First-principles data

| crystal | symmetry | functional | onset of strong absorption (10 per μm) [eV] | reflectance at 589 nm [%] | refractive index at 589 nm | extinction coefficient at 589 nm | refractive index at 193 nm | extinction coefficient at 193 nm |
|---|---|---|---|---|---|---|---|---|
| K6OS2 | P-3m1 | mTASK | 6.832 | 4.830 | 1.563 | 0.000 | 1.889 | 0.022 |
| dipotassium peroxide | Cmce, orthorhombic | rSCAN | 3.784 | 6.057 | 1.653 | 0.000 | 1.879 | 0.171 |